(110) Sc2SbTe surface [P4/mmm], 8.7 Å thick layer by r2SCAN meta-GGA => mean nearest-neighbour distance 2.861 Å, film thickness (nucleus to nucleus) 6.194 Å, smallest interatomic separation 2.767 Å
CoFeLaB2 [I-4m2] by GGA-PBEsol => ΔE_f -0.47 eV per atom